Relaxed structures from a DFT study of the reaction O-H* + TiCl4 → O-TiCl3* + HCl (first ligand exchange) on 4H-SiC(0001), with one OH on each top Si atom

They can include metastable forms, forms that only their symmetry keeps from distorting, and reference structures, such as a clean host or a free molecule. Many lattices were held, and may come from another functional. Learned potentials proposed many of the starting structures, and made any amorphous part.

A slab (48 C, 4 Cl, 24 H, 12 O, 48 Si and 1 Ti atoms), relaxed in r2SCAN+rVV10 with the first 36 atoms held:
137
Lattice="10.6518 0 0 -5.3259 9.2248 0 0 0 30" pbc="T T F"
H 0 0 6
H 5.326 0 6
H 2.663 1.538 6
H 7.989 1.538 6
H 0 3.075 6
H 5.326 3.075 6
H -2.663 4.613 6
H 2.663 4.613 6
H 0 6.15 6
H 5.326 6.15 6
H -2.663 7.688 6
H 2.663 7.688 6
C 0 0 7.098
C 5.326 0 7.098
C 2.663 1.537 7.098
C 7.989 1.537 7.098
C 0 3.075 7.098
C 5.326 3.075 7.098
C -2.663 4.612 7.098
C 2.663 4.612 7.098
C 0 6.15 7.098
C 5.326 6.15 7.098
C -2.663 7.687 7.098
C 2.663 7.687 7.098
Si 3.551 0 7.729
Si 8.876 0 7.729
Si 0.888 1.537 7.729
Si 6.214 1.537 7.729
Si -1.775 3.075 7.729
Si 3.551 3.075 7.729
Si 0.888 4.612 7.729
Si 6.214 4.612 7.729
Si -1.775 6.15 7.729
Si 3.551 6.15 7.729
Si -4.438 7.687 7.729
Si 0.888 7.687 7.729
C 3.551 0 9.618
C 8.877 0.001 9.616
C 0.888 1.538 9.616
C 6.215 1.536 9.616
C -1.775 3.077 9.618
C 3.551 3.075 9.617
C 0.888 4.611 9.617
C 6.215 4.611 9.616
C -1.775 6.151 9.618
C 3.551 6.151 9.617
C -4.437 7.687 9.616
C 0.886 7.686 9.616
Si 0.002 0.001 10.244
Si 5.326 0 10.247
Si 2.663 1.538 10.248
Si 7.99 1.539 10.247
Si -0.001 3.074 10.249
Si 5.326 3.073 10.245
Si 2.663 4.613 10.246
Si 0.001 6.147 10.247
Si 5.329 6.148 10.243
Si -2.664 7.688 10.249
Si 2.661 7.689 10.242
Si -2.662 4.615 10.25
C 2.663 1.539 12.133
C 7.99 1.541 12.132
C -0.002 3.072 12.133
C 5.327 3.071 12.128
C -2.662 4.619 12.137
C 2.663 4.615 12.13
C 0.003 6.143 12.131
C 5.329 6.146 12.124
C -2.663 7.689 12.135
C 2.659 7.692 12.124
C -5.322 9.224 12.125
C 0 9.223 12.13
Si 4.438 7.685 12.741
Si 1.777 0.002 12.773
Si 7.1 0.007 12.765
Si 4.438 1.534 12.768
Si 9.767 1.53 12.769
Si 1.774 3.077 12.767
Si 7.102 3.082 12.765
Si -0.887 4.607 12.776
Si 4.44 4.609 12.758
Si -3.552 6.155 12.776
Si 1.778 6.155 12.763
Si -0.884 7.681 12.761
C 7.105 3.091 14.65
C 4.444 4.602 14.648
C -0.875 7.67 14.64
C 4.436 7.678 14.614
C 1.781 0.006 14.67
C 7.105 0.015 14.665
C 4.444 1.527 14.662
C 9.77 1.517 14.662
C 1.776 3.082 14.654
C -0.882 4.599 14.674
C -3.558 6.164 14.685
C 1.788 6.163 14.662
Si 5.307 6.151 15.246
Si 2.684 7.708 15.239
Si 2.673 1.55 15.284
Si 7.999 1.562 15.271
Si 0.012 3.048 15.283
Si 5.339 3.066 15.258
Si -2.654 4.622 15.286
Si 2.673 4.613 15.256
Si 0.018 6.135 15.269
Si -2.637 7.699 15.275
Si 0.007 9.207 15.264
Si 5.327 9.193 15.267
O 2.79 1.6 16.922
O 8.123 1.636 16.901
O 0.15 2.946 16.923
O 5.487 3.088 16.9
O 2.848 4.622 16.892
O -2.511 4.658 16.927
O 0.2 6.094 16.912
O 5.22 6.191 16.928
O -2.365 7.727 16.894
O 2.84 7.764 16.915
O 5.295 8.987 16.888
O 0.033 9.109 16.917
H -0.786 8.67 17.234
H 4.6 5.521 17.287
H 1.993 1.915 17.377
H 7.363 1.955 17.41
H -0.644 2.615 17.377
H 4.712 2.822 17.42
H 7.329 4.705 17.449
H 2.083 4.855 17.437
H -0.604 5.876 17.407
H 2.044 7.529 17.422
H -3.064 7.784 17.576
Ti 4.613 8.024 18.304
H 5.632 0.767 18.461
Cl 3.435 6.391 19.409
Cl -4.099 7.636 19.385
Cl 9.23 0.469 19.535
Cl 5.684 1.395 19.601

A slab (48 C, 4 Cl, 24 H, 12 O, 48 Si and 1 Ti atoms), relaxed in r2SCAN+rVV10 with the first 36 atoms held:
137
Lattice="10.6518 0 0 -5.3259 9.2248 0 0 0 30" pbc="T T F"
H 0 0 6
H 5.326 0 6
H 2.663 1.538 6
H 7.989 1.538 6
H 0 3.075 6
H 5.326 3.075 6
H -2.663 4.613 6
H 2.663 4.613 6
H 0 6.15 6
H 5.326 6.15 6
H -2.663 7.688 6
H 2.663 7.688 6
C 0 0 7.098
C 5.326 0 7.098
C 2.663 1.537 7.098
C 7.989 1.537 7.098
C 0 3.075 7.098
C 5.326 3.075 7.098
C -2.663 4.612 7.098
C 2.663 4.612 7.098
C 0 6.15 7.098
C 5.326 6.15 7.098
C -2.663 7.687 7.098
C 2.663 7.687 7.098
Si 3.551 0 7.729
Si 8.876 0 7.729
Si 0.888 1.537 7.729
Si 6.214 1.537 7.729
Si -1.775 3.075 7.729
Si 3.551 3.075 7.729
Si 0.888 4.612 7.729
Si 6.214 4.612 7.729
Si -1.775 6.15 7.729
Si 3.551 6.15 7.729
Si -4.438 7.687 7.729
Si 0.888 7.687 7.729
C 3.55 0.002 9.615
C 8.879 0 9.619
C 0.886 1.535 9.62
C 6.217 1.539 9.615
C -1.773 3.076 9.616
C 3.549 3.073 9.617
C 0.888 4.608 9.618
C 6.213 4.614 9.616
C 3.55 6.148 9.617
C -1.775 6.154 9.615
C 0.891 7.687 9.615
C 6.212 7.688 9.619
Si 5.328 0.001 10.238
Si 7.994 1.539 10.246
Si 5.325 3.076 10.242
Si -2.662 4.616 10.241
Si 2.663 4.61 10.249
Si 0.002 6.148 10.241
Si 5.324 6.15 10.25
Si -2.665 7.692 10.247
Si 2.666 7.686 10.248
Si 0 0 10.256
Si 2.66 1.535 10.25
Si 0 3.071 10.253
C 5.327 0.002 12.114
C 2.658 1.535 12.136
C 7.995 1.54 12.133
C -0.001 3.068 12.142
C 5.324 3.075 12.124
C -2.661 4.618 12.119
C 2.664 4.609 12.132
C 0.004 6.146 12.118
C 5.324 6.15 12.135
C -2.665 7.694 12.13
C 2.668 7.687 12.133
C -5.325 9.223 12.149
Si 7.098 0 12.748
Si 7.101 3.085 12.743
Si -0.881 7.686 12.743
Si 1.773 0.001 12.792
Si -0.883 1.53 12.788
Si 4.436 1.534 12.756
Si 1.777 3.074 12.778
Si -0.887 4.613 12.76
Si 4.437 4.611 12.769
Si 1.777 6.148 12.763
Si -3.548 6.154 12.76
Si 4.442 7.686 12.787
C 7.101 0.006 14.634
C 4.439 1.531 14.64
C 7.104 3.093 14.629
C -0.885 4.617 14.646
C -3.543 6.159 14.643
C 1.783 6.15 14.647
C -0.87 7.685 14.612
C 1.775 0.003 14.705
C 9.766 1.527 14.72
C 1.776 3.077 14.669
C 4.443 4.607 14.665
C 4.444 7.681 14.689
Si 7.971 1.546 15.187
Si 5.33 3.065 15.232
Si 2.679 1.55 15.295
Si 0.008 3.097 15.283
Si -2.649 4.635 15.256
Si 2.672 4.621 15.285
Si 5.348 6.139 15.284
Si 0.017 6.157 15.254
Si -2.625 7.682 15.255
Si 2.662 7.691 15.267
Si 0.004 9.214 15.251
Si 5.334 9.201 15.354
O 2.897 1.592 16.924
O 7.762 1.742 16.887
O 5.514 2.968 16.892
O 0.126 3.129 16.915
O -2.549 4.633 16.901
O 2.82 4.655 16.916
O 5.588 6.093 16.904
O 0.152 6.167 16.896
O -2.313 7.649 16.859
O 2.747 7.779 16.891
O 0.112 9.195 16.891
O 5.352 9.162 17.015
H 6.873 2.199 17.114
H -0.725 8.978 17.331
H 4.718 2.656 17.358
H -0.625 3.45 17.432
H 2.004 4.768 17.422
H 7.315 4.984 17.35
H -0.682 6.36 17.35
H 1.921 7.725 17.392
H 2.16 1.762 17.54
H 4.846 6.135 17.535
H -2.98 7.668 17.577
H 8.126 1.241 17.718
Ti 5.265 8.994 18.816
Cl 8.557 0.84 19.413
Cl 0.951 1.678 19.541
Cl 4.175 7.093 19.5
Cl -3.477 7.901 19.505

A slab (48 C, 4 Cl, 24 H, 12 O, 48 Si and 1 Ti atoms), relaxed in r2SCAN+rVV10 with the first 36 atoms held:
137
Lattice="10.6518 0 0 -5.3259 9.2248 0 0 0 30" pbc="T T F"
H 0 0 6
H 5.326 0 6
H 2.663 1.538 6
H 7.989 1.538 6
H 0 3.075 6
H 5.326 3.075 6
H -2.663 4.613 6
H 2.663 4.613 6
H 0 6.15 6
H 5.326 6.15 6
H -2.663 7.688 6
H 2.663 7.688 6
C 0 0 7.098
C 5.326 0 7.098
C 2.663 1.537 7.098
C 7.989 1.537 7.098
C 0 3.075 7.098
C 5.326 3.075 7.098
C -2.663 4.612 7.098
C 2.663 4.612 7.098
C 0 6.15 7.098
C 5.326 6.15 7.098
C -2.663 7.687 7.098
C 2.663 7.687 7.098
Si 3.551 0 7.729
Si 8.876 0 7.729
Si 0.888 1.537 7.729
Si 6.214 1.537 7.729
Si -1.775 3.075 7.729
Si 3.551 3.075 7.729
Si 0.888 4.612 7.729
Si 6.214 4.612 7.729
Si -1.775 6.15 7.729
Si 3.551 6.15 7.729
Si -4.438 7.687 7.729
Si 0.888 7.687 7.729
C 8.878 -0.001 9.619
C 0.886 1.538 9.619
C 6.217 1.538 9.615
C -1.775 3.076 9.618
C 3.55 3.071 9.615
C 0.886 4.61 9.617
C 6.214 4.615 9.616
C 3.552 6.148 9.614
C -1.777 6.152 9.618
C -4.439 7.691 9.62
C 0.89 7.686 9.615
C -1.775 9.223 9.615
Si 5.327 -0.001 10.239
Si 2.661 1.533 10.247
Si 7.993 1.537 10.247
Si 5.327 3.077 10.24
Si -2.662 4.614 10.248
Si 2.663 4.61 10.241
Si -0.001 6.149 10.245
Si 5.327 6.154 10.249
Si 2.667 7.684 10.245
Si 0 0.004 10.255
Si -0.002 3.074 10.253
Si -2.665 7.69 10.252
C 0 0.008 12.148
C 5.327 0 12.116
C 2.661 1.529 12.13
C 7.994 1.535 12.136
C -0.001 3.074 12.142
C 5.327 3.079 12.117
C -2.661 4.613 12.131
C 2.663 4.607 12.118
C -0.002 6.15 12.126
C 5.328 6.158 12.132
C -2.666 7.69 12.138
C 2.668 7.68 12.127
Si 4.441 1.541 12.748
Si 1.774 9.214 12.745
Si -0.886 1.541 12.792
Si 1.782 3.07 12.762
Si 7.098 3.077 12.752
Si -0.887 4.617 12.774
Si 4.437 4.618 12.754
Si -3.549 6.148 12.773
Si 1.775 6.14 12.756
Si -0.887 7.691 12.758
Si 4.443 7.696 12.779
Si -3.555 9.222 12.794
C 4.45 1.547 14.625
C 1.791 3.063 14.642
C 7.101 3.071 14.64
C 4.442 4.624 14.635
C 1.779 6.129 14.639
C -0.881 7.699 14.643
C 1.778 9.203 14.63
C -0.891 1.552 14.731
C -0.88 4.624 14.667
C -3.544 6.142 14.664
C 4.445 7.704 14.677
C -3.557 9.219 14.707
Si 5.33 0.012 15.224
Si 7.961 1.525 15.199
Si 2.692 1.536 15.272
Si 0.037 3.107 15.287
Si 5.329 3.094 15.253
Si -2.65 4.602 15.276
Si 2.682 4.598 15.258
Si 0.017 6.167 15.269
Si 5.335 6.154 15.267
Si -2.642 7.671 15.289
Si 2.668 7.655 15.256
Si -0.001 0.004 15.354
O 5.492 0.12 16.887
O 7.728 1.353 16.893
O 2.972 1.514 16.887
O 0.322 3.171 16.897
O 5.44 3.152 16.894
O -2.54 4.507 16.91
O 2.815 4.555 16.901
O 0.153 6.25 16.908
O 5.45 6.164 16.9
O -2.394 7.62 16.905
O 2.745 7.599 16.888
O -0.019 0.06 17.019
H 6.851 0.884 17.136
H 4.696 0.481 17.321
H 4.62 3.445 17.324
H 1.999 4.266 17.345
H -0.659 6.552 17.348
H 1.961 7.24 17.333
H 7.269 4.421 17.381
H 4.639 6.352 17.395
H -3.119 7.496 17.548
H 2.277 1.598 17.564
H -0.386 3.182 17.571
H 8.234 1.76 17.719
Ti -0.079 0.139 18.826
Cl 9.185 2.227 19.106
Cl -4.123 7.595 19.434
Cl 1.542 1.538 19.602
Cl 3.466 8.398 19.762

A slab (48 C, 4 Cl, 24 H, 12 O, 48 Si and 1 Ti atoms), relaxed in r2SCAN+rVV10 with the first 36 atoms held:
137
Lattice="10.6518 0 0 -5.3259 9.2248 0 0 0 30" pbc="T T F"
H 0 0 6
H 5.326 0 6
H 2.663 1.538 6
H 7.989 1.538 6
H 0 3.075 6
H 5.326 3.075 6
H -2.663 4.613 6
H 2.663 4.613 6
H 0 6.15 6
H 5.326 6.15 6
H -2.663 7.688 6
H 2.663 7.688 6
C 0 0 7.098
C 5.326 0 7.098
C 2.663 1.537 7.098
C 7.989 1.537 7.098
C 0 3.075 7.098
C 5.326 3.075 7.098
C -2.663 4.612 7.098
C 2.663 4.612 7.098
C 0 6.15 7.098
C 5.326 6.15 7.098
C -2.663 7.687 7.098
C 2.663 7.687 7.098
Si 3.551 0 7.729
Si 8.876 0 7.729
Si 0.888 1.537 7.729
Si 6.214 1.537 7.729
Si -1.775 3.075 7.729
Si 3.551 3.075 7.729
Si 0.888 4.612 7.729
Si 6.214 4.612 7.729
Si -1.775 6.15 7.729
Si 3.551 6.15 7.729
Si -4.438 7.687 7.729
Si 0.888 7.687 7.729
C 3.55 -0.001 9.618
C 0.887 1.538 9.619
C 6.216 1.539 9.615
C -1.774 3.076 9.616
C 3.549 3.07 9.618
C 0.888 4.613 9.615
C 6.213 4.614 9.615
C 3.551 6.147 9.615
C -1.777 6.153 9.618
C -4.438 7.689 9.618
C 0.889 7.688 9.615
C 3.553 9.224 9.618
Si 5.327 0.002 10.243
Si 7.992 1.537 10.244
Si 0.001 3.077 10.247
Si 5.325 3.076 10.243
Si -2.662 4.613 10.244
Si 2.663 4.609 10.246
Si 0 6.151 10.243
Si 5.326 6.151 10.247
Si 2.665 7.685 10.245
Si 0.003 0.001 10.251
Si 2.66 1.532 10.254
Si -2.666 7.691 10.254
C 0.004 0.003 12.14
C 5.328 0.004 12.121
C 2.659 1.527 12.145
C 7.993 1.535 12.128
C 0.003 3.079 12.132
C 5.324 3.079 12.123
C -2.662 4.611 12.124
C 2.664 4.605 12.126
C -0.001 6.153 12.122
C 5.326 6.155 12.131
C -2.667 7.691 12.145
C 2.667 7.681 12.127
Si -0.88 1.542 12.764
Si 4.441 1.541 12.762
Si 1.779 3.07 12.773
Si 7.099 3.075 12.752
Si -0.887 4.619 12.764
Si 4.438 4.618 12.765
Si 1.774 6.14 12.756
Si 7.102 6.144 12.766
Si -0.882 7.694 12.76
Si 4.441 7.693 12.769
Si -3.559 9.221 12.804
Si 1.776 9.217 12.753
C 4.448 1.55 14.643
C 7.101 3.07 14.638
C 1.778 6.128 14.637
C -0.873 7.705 14.641
C 1.784 9.209 14.639
C -0.878 1.552 14.66
C 1.785 3.061 14.663
C -0.882 4.628 14.654
C 4.445 4.627 14.656
C 7.108 6.133 14.652
C 4.443 7.698 14.667
C -3.565 9.21 14.755
Si 7.984 1.534 15.207
Si 5.344 0.019 15.26
Si 10.619 0.01 15.315
Si 2.693 1.537 15.298
Si 0.018 3.102 15.27
Si 5.338 3.09 15.262
Si -2.648 4.595 15.27
Si 2.678 4.601 15.272
Si 0.018 6.167 15.263
Si 5.344 6.16 15.269
Si -2.629 7.647 15.273
Si 2.663 7.656 15.251
O 5.5 0.08 16.898
O 8.157 1.498 16.859
O 2.938 1.566 16.917
O 0.143 3.146 16.911
O 5.49 3.148 16.903
O -2.534 4.51 16.911
O 2.814 4.561 16.913
O 0.146 6.227 16.904
O 5.501 6.245 16.907
O -2.396 7.509 16.89
O 2.782 7.575 16.88
O 10.333 0.161 17.038
H 9.447 0.704 17.055
H 7.309 4.202 17.35
H -0.654 6.575 17.332
H 4.72 0.419 17.363
H 7.426 1.139 17.393
H 4.663 3.342 17.37
H -0.642 3.474 17.378
H 2.011 4.28 17.38
H 4.678 6.292 17.419
H -3.141 7.244 17.448
H 1.972 7.333 17.356
H 2.324 1.19 17.573
Ti 5.026 9.132 19.103
Cl -3.33 9.058 19.182
Cl 2.766 9.201 19.395
Cl 5.021 7.111 20.042
Cl -0.177 1.876 20.126

A slab (48 C, 4 Cl, 24 H, 12 O, 48 Si and 1 Ti atoms), relaxed in r2SCAN+rVV10 with the first 36 atoms held:
137
Lattice="10.6518 0 0 -5.3259 9.2248 0 0 0 30" pbc="T T F"
H 0 0 6
H 5.326 0 6
H 2.663 1.538 6
H 7.989 1.538 6
H 0 3.075 6
H 5.326 3.075 6
H -2.663 4.613 6
H 2.663 4.613 6
H 0 6.15 6
H 5.326 6.15 6
H -2.663 7.688 6
H 2.663 7.688 6
C 0 0 7.098
C 5.326 0 7.098
C 2.663 1.537 7.098
C 7.989 1.537 7.098
C 0 3.075 7.098
C 5.326 3.075 7.098
C -2.663 4.612 7.098
C 2.663 4.612 7.098
C 0 6.15 7.098
C 5.326 6.15 7.098
C -2.663 7.687 7.098
C 2.663 7.687 7.098
Si 3.551 0 7.729
Si 8.877 0 7.729
Si 0.888 1.537 7.729
Si 6.214 1.537 7.729
Si -1.775 3.075 7.729
Si 3.551 3.075 7.729
Si 0.888 4.612 7.729
Si 6.213 4.612 7.729
Si -1.775 6.15 7.729
Si 3.551 6.15 7.729
Si -4.438 7.687 7.729
Si 0.888 7.687 7.729
C 3.551 0.001 9.616
C 8.877 0.001 9.616
C 0.888 1.537 9.617
C 6.214 1.536 9.617
C -1.775 3.076 9.617
C 3.551 3.076 9.616
C 0.888 4.611 9.617
C 6.214 4.611 9.616
C -1.775 6.151 9.616
C 3.551 6.151 9.616
C -4.438 7.686 9.617
C 0.888 7.686 9.617
Si 2.663 1.539 10.247
Si 7.989 1.539 10.247
Si 0 3.074 10.247
Si 5.327 3.073 10.246
Si -2.663 4.614 10.247
Si 2.663 4.614 10.246
Si 0 6.148 10.247
Si 5.326 6.148 10.247
Si -2.662 7.689 10.246
Si 2.664 7.689 10.246
Si -5.325 9.224 10.247
Si 0 9.223 10.247
C 2.664 1.542 12.13
C 7.99 1.542 12.13
C 0.001 3.071 12.131
C 5.327 3.07 12.129
C -2.662 4.617 12.13
C 2.664 4.617 12.129
C 0.001 6.146 12.131
C 5.327 6.145 12.13
C -2.662 7.692 12.13
C 2.664 7.692 12.13
C -5.325 9.221 12.131
C 0.001 9.22 12.131
Si 1.777 0.007 12.765
Si 7.102 0.006 12.765
Si 4.439 1.531 12.765
Si 9.765 1.531 12.766
Si 1.776 3.082 12.766
Si 7.102 3.081 12.766
Si -0.887 4.606 12.766
Si 4.439 4.605 12.764
Si -3.55 6.156 12.765
Si 1.777 6.156 12.765
Si -0.887 7.681 12.767
Si 4.44 7.681 12.765
C 1.783 0.018 14.658
C 7.11 0.017 14.656
C 4.446 1.52 14.658
C 9.772 1.521 14.658
C 1.783 3.093 14.659
C 7.108 3.092 14.658
C -0.881 4.595 14.659
C 4.445 4.594 14.655
C -3.544 6.167 14.656
C 1.783 6.168 14.657
C -0.882 7.67 14.661
C 4.446 7.671 14.657
Si 2.678 1.558 15.266
Si 8.003 1.558 15.268
Si 0.014 3.056 15.269
Si 5.339 3.055 15.268
Si -2.65 4.633 15.267
Si 2.677 4.633 15.266
Si 0.015 6.13 15.266
Si 5.339 6.129 15.264
Si -2.651 7.706 15.268
Si 2.678 7.708 15.267
Si -5.311 9.205 15.266
Si 0.016 9.205 15.266
O 2.784 1.632 16.916
O 8.108 1.635 16.917
O 0.117 2.981 16.919
O 5.438 2.981 16.918
O -2.549 4.709 16.916
O 2.781 4.709 16.916
O 5.437 6.047 16.912
O 0.129 6.059 16.914
O -2.571 7.783 16.922
O 2.784 7.784 16.917
O -5.203 9.13 16.916
O 0.135 9.136 16.914
H 1.983 1.99 17.332
H 7.306 1.997 17.328
H -0.687 2.62 17.329
H 4.635 2.614 17.324
H 1.982 5.082 17.324
H 7.305 5.08 17.328
H -0.667 5.704 17.342
H 4.638 5.673 17.32
H -3.378 8.17 17.304
H 1.982 8.15 17.327
H 4.651 8.761 17.33
H -0.668 8.808 17.351
Cl 3.846 0.078 19.874
Cl 6.195 7.345 19.85
Cl -1.282 5.73 19.959
Ti -2.419 7.475 20.586
Cl -2.465 7.521 22.755

A slab (48 C, 4 Cl, 24 H, 12 O, 48 Si and 1 Ti atoms), relaxed in r2SCAN+rVV10 with the first 36 atoms held:
137
Lattice="10.6518 0 0 -5.3259 9.2248 0 0 0 30" pbc="T T F"
H 0 0 6
H 5.326 0 6
H 2.663 1.538 6
H 7.989 1.538 6
H 0 3.075 6
H 5.326 3.075 6
H -2.663 4.613 6
H 2.663 4.613 6
H 0 6.15 6
H 5.326 6.15 6
H -2.663 7.688 6
H 2.663 7.688 6
C 0 0 7.098
C 5.326 0 7.098
C 2.663 1.537 7.098
C 7.989 1.537 7.098
C 0 3.075 7.098
C 5.326 3.075 7.098
C -2.663 4.612 7.098
C 2.663 4.612 7.098
C 0 6.15 7.098
C 5.326 6.15 7.098
C -2.663 7.687 7.098
C 2.663 7.687 7.098
Si 3.551 0 7.729
Si 8.877 0 7.729
Si 0.888 1.537 7.729
Si 6.214 1.537 7.729
Si -1.775 3.075 7.729
Si 3.551 3.075 7.729
Si 0.888 4.612 7.729
Si 6.213 4.612 7.729
Si -1.775 6.15 7.729
Si 3.551 6.15 7.729
Si -4.438 7.687 7.729
Si 0.888 7.687 7.729
C 3.551 0.002 9.617
C 8.878 0.001 9.617
C 0.887 1.537 9.618
C 6.215 1.537 9.616
C -1.775 3.076 9.617
C 3.551 3.075 9.616
C 0.888 4.611 9.616
C 6.213 4.613 9.616
C -1.775 6.151 9.615
C 3.55 6.151 9.616
C -4.438 7.687 9.617
C 0.888 7.687 9.616
Si 0.001 -0.001 10.25
Si 5.326 -0.001 10.247
Si 2.662 1.539 10.248
Si 7.99 1.538 10.247
Si 0 3.074 10.248
Si 5.326 3.074 10.245
Si -2.663 4.614 10.245
Si 2.663 4.613 10.246
Si 0 6.148 10.245
Si 5.325 6.15 10.246
Si -2.662 7.689 10.246
Si 2.664 7.69 10.247
C 2.662 1.542 12.133
C 7.99 1.54 12.132
C 0 3.073 12.133
C 5.326 3.072 12.127
C -2.664 4.617 12.128
C 2.663 4.614 12.129
C 0 6.146 12.127
C 5.323 6.149 12.13
C -2.661 7.69 12.129
C 2.664 7.692 12.13
C -5.323 9.223 12.136
C 0.001 9.222 12.13
Si 1.779 0.003 12.771
Si 7.102 0.005 12.768
Si -0.886 1.533 12.77
Si 4.439 1.533 12.764
Si 1.774 3.082 12.77
Si 7.101 3.079 12.761
Si -0.889 4.609 12.763
Si 4.438 4.608 12.762
Si -3.553 6.156 12.759
Si 1.776 6.155 12.761
Si -0.884 7.682 12.764
Si 4.437 7.686 12.772
C -3.553 6.162 14.649
C 1.779 6.162 14.645
C 1.786 0.008 14.666
C 7.105 0.014 14.661
C 4.444 1.526 14.655
C 9.769 1.527 14.663
C 1.776 3.091 14.667
C 7.103 3.086 14.652
C -0.89 4.601 14.658
C 4.443 4.599 14.654
C -0.88 7.672 14.655
C 4.439 7.679 14.667
Si -2.663 4.626 15.248
Si 2.676 1.552 15.267
Si 7.998 1.551 15.274
Si 0.003 3.06 15.274
Si 5.336 3.061 15.257
Si 2.674 4.635 15.265
Si 0.012 6.13 15.262
Si 5.33 6.141 15.262
Si -2.657 7.695 15.265
Si 2.664 7.701 15.281
Si -5.321 9.217 15.286
Si 0.01 9.209 15.266
O 0.013 0.071 16.923
O 2.828 1.612 16.91
O 8.068 1.637 16.921
O 0.053 3.024 16.928
O 5.455 3.017 16.912
O -2.592 4.718 16.908
O 2.791 4.725 16.913
O 0.087 6.039 16.918
O 5.401 6.114 16.919
O -2.636 7.726 16.923
O 2.693 7.7 16.923
O 0.112 9.15 16.916
H 7.242 1.958 17.316
H -0.695 2.533 17.311
H 4.642 2.699 17.34
H 7.186 4.72 17.333
H 2.042 5.192 17.317
H -0.466 5.338 17.295
H 4.575 5.782 17.311
H -2.504 6.845 17.305
H 1.948 8.17 17.329
H 1.996 1.773 17.382
H 5.407 8.447 17.382
H -0.709 8.879 17.355
Cl 3.376 0.45 19.887
Cl -1.933 6.108 19.857
Cl 5.612 7.859 19.95
Ti -2.962 7.886 20.583
Cl -2.906 7.866 22.752

A slab (48 C, 4 Cl, 24 H, 12 O, 48 Si and 1 Ti atoms), relaxed in r2SCAN+rVV10 with the first 36 atoms held:
137
Lattice="10.6518 0 0 -5.3259 9.2248 0 0 0 30" pbc="T T F"
H 0 0 6
H 5.326 0 6
H 2.663 1.538 6
H 7.989 1.538 6
H 0 3.075 6
H 5.326 3.075 6
H -2.663 4.613 6
H 2.663 4.613 6
H 0 6.15 6
H 5.326 6.15 6
H -2.663 7.688 6
H 2.663 7.688 6
C 0 0 7.098
C 5.326 0 7.098
C 2.663 1.537 7.098
C 7.989 1.537 7.098
C 0 3.075 7.098
C 5.326 3.075 7.098
C -2.663 4.612 7.098
C 2.663 4.612 7.098
C 0 6.15 7.098
C 5.326 6.15 7.098
C -2.663 7.687 7.098
C 2.663 7.687 7.098
Si 3.551 0 7.729
Si 8.876 0 7.729
Si 0.888 1.537 7.729
Si 6.214 1.537 7.729
Si -1.775 3.075 7.729
Si 3.551 3.075 7.729
Si 0.888 4.612 7.729
Si 6.214 4.612 7.729
Si -1.775 6.15 7.729
Si 3.551 6.15 7.729
Si -4.438 7.687 7.729
Si 0.888 7.687 7.729
C 3.551 0.002 9.617
C 8.877 0.001 9.617
C 0.888 1.537 9.617
C 6.214 1.536 9.617
C -1.775 3.077 9.617
C 3.551 3.076 9.617
C 0.888 4.611 9.617
C 6.214 4.612 9.617
C -1.775 6.151 9.617
C 3.551 6.151 9.617
C -4.438 7.686 9.617
C 0.888 7.686 9.617
Si 2.663 1.539 10.247
Si 7.99 1.539 10.246
Si 0 3.074 10.247
Si 5.327 3.073 10.246
Si -2.663 4.614 10.247
Si 2.664 4.614 10.247
Si 0 6.148 10.247
Si 5.327 6.148 10.247
Si -2.662 7.689 10.247
Si 2.664 7.689 10.247
Si -5.325 9.223 10.247
Si 0.001 9.223 10.246
C 2.664 1.542 12.131
C 7.989 1.543 12.13
C 0.002 3.071 12.131
C 5.326 3.071 12.13
C -2.662 4.617 12.13
C 2.664 4.617 12.13
C 0.001 6.146 12.13
C 5.327 6.146 12.131
C -2.662 7.693 12.131
C 2.664 7.691 12.13
C -5.324 9.221 12.131
C 0.001 9.221 12.129
Si 1.776 0.007 12.767
Si 7.102 0.007 12.764
Si 4.44 1.531 12.765
Si 9.765 1.531 12.765
Si 1.777 3.082 12.766
Si 7.102 3.082 12.765
Si -0.887 4.606 12.765
Si 4.439 4.606 12.766
Si -3.549 6.157 12.766
Si 1.776 6.156 12.765
Si -0.886 7.682 12.765
Si 4.44 7.682 12.765
C 1.782 0.018 14.661
C 7.109 0.018 14.656
C 4.446 1.52 14.657
C 9.771 1.521 14.656
C 1.783 3.093 14.659
C 7.107 3.093 14.656
C -0.881 4.596 14.657
C 4.445 4.596 14.658
C -3.544 6.168 14.658
C 1.782 6.167 14.657
C -0.88 7.671 14.656
C 4.446 7.671 14.657
Si 2.679 1.558 15.268
Si 8.002 1.559 15.265
Si 0.013 3.056 15.267
Si 5.34 3.055 15.267
Si -2.649 4.633 15.267
Si 2.677 4.633 15.268
Si 0.014 6.13 15.267
Si 5.34 6.131 15.267
Si -2.647 7.707 15.265
Si 2.676 7.707 15.263
Si -5.313 9.206 15.269
Si 0.015 9.204 15.267
O 2.791 1.629 16.916
O 8.103 1.636 16.913
O 0.115 2.981 16.915
O 5.442 2.979 16.917
O -2.549 4.707 16.917
O 2.78 4.706 16.918
O 0.117 6.054 16.916
O 5.446 6.056 16.916
O -2.528 7.777 16.913
O 2.782 7.779 16.913
O -5.235 9.128 16.922
O 0.121 9.128 16.917
H 1.994 1.988 17.341
H 7.302 2.003 17.324
H -0.685 2.615 17.33
H 4.641 2.609 17.325
H 1.977 5.07 17.328
H 7.3 5.071 17.326
H -0.686 5.693 17.327
H 4.645 5.697 17.332
H -3.331 8.103 17.35
H 1.983 8.145 17.327
H 4.606 8.748 17.305
H -0.682 8.764 17.327
Cl 8.841 0.109 19.842
Cl -4.05 7.564 19.895
Cl 1.26 1.921 19.953
Ti 0.229 0.114 20.588
Cl 0.172 0.079 22.757
